1. amorphous SiO2 with 4.1 OH per nm², reaction [C4H7O2]* + Hf(NMe2)4 → NMe2* + [C4H7O2]Hf(NMe2)3 (Hf(NMe2)4 = tetrakis(dimethylamido)hafnium) at a full inhibitor layer of butanoic acid (bound by nPrCOOH + OH* → C4H7O2* + H2O; 3.4 per nm²), less one molecule per cell,, 1.45 nm² cell, gas at 10 Pa: transition-state theory on optB88-vdW//r2SCAN+rVV10 (remark: not checked against measurements; a higher saddle may lie on the way; an unconfirmed saddle; one patch of a glass that a learned potential made; the slab has a lower form; with estimated vibrations) log10 of the rate constant of the reaction from the adsorbed state in s⁻¹ (250 °C) 1.2
2. amorphous InGaZnO4, O atom (of a hydroxyl; neighbours Ga at 1.89 Å (which has 4 O), In at 2.25 Å (6 O); H at 0.984 Å; 0.98 Å from the defect) at interstitial H (charge -1; as a hydroxyl; nearest metals Ga at 2.5 Å, In at 2.7 Å, In at 2.9 Å, In at 2.9 Å and Zn at 3.0 Å): HSE06 on r2SCAN geometries (remark: such values missed their lab check; a learned potential made the glass; it may ionize in a larger cell; metals trap two of the electrons, and in HSE06 such forms are almost never as stable as charge +1; includes a lasting rearrangement of the glass) quadrupole coupling C_Q of ¹⁷O -6.12 MHz, field-gradient asymmetry η 0.76